We ran RPBE on Cl replacing Si at the (011) twin boundary in NiSi with the MnP structure (solute coverage of one atom per 0.66 nm²) (remark: not checked against measurements) and found that its E_seg at the most stable segregation site, relative to a substitutional site in bulk NiSi (negative if bound) is -0.32 eV.